DFT results

crystal	space group	system	theory	remark	maximum zone-center phonon frequency (no LO-TO splitting) [1/cm]
tetragonal NbZrGe2As2	P4mm	-	r²SCAN	without LO-TO splitting	259
triclinic Pt10SnGe	P-1	-	GGA-PBEsol	without LO-TO splitting	195
tetragonal BeCd4S5	I-4	under 2 GPa pressure	r²SCAN+D4	without LO-TO splitting	518
D022 VPd3	I4/mmm	+3% [100]/[001] shear strain	MEAM (force field)	without LO-TO splitting	275
CaMg2Ag2	I4/mmm	+2% biaxial strain in the (100) plane	vdW-DF2	without LO-TO splitting	254
tetragonal CaCoMnGe2	I-4m2	+1% biaxial strain parallel to (001)	r²SCAN	without LO-TO splitting	250
rhombohedral ZnHfO3	R3c	-	r²SCAN	doubtful: two programs disagree under PBEsol; without LO-TO splitting	758
Ti7VC4	R3m	-	GGA-PBEsol	without LO-TO splitting	739
Ba2NiAuAs2	P-6m2	-	GGA-PBEsol	without LO-TO splitting	204
CdAl2	Fm-3m	-	HSE12+SOC	without LO-TO splitting	212
hexagonal YZrPt4Al2	P-6m2	-	GGA-PBEsol	without LO-TO splitting	322
trigonal Na3ClF2	P-3m1	-	SOGGA11	without LO-TO splitting	294
cubic CoMn7	Fm-3m	constrained to the CoNi7 lattice	HSE	doubtful; without LO-TO splitting	416
monoclinic PNO2F6	C2/m	under 1 GPa pressure	HSE06+D3	without LO-TO splitting	2596
Fr2AgSbBr2Cl4	I4/mmm	-	GGA-PBEsol	without LO-TO splitting	241
Pb2SnSSe2	Imm2	-	r²SCAN	without LO-TO splitting	178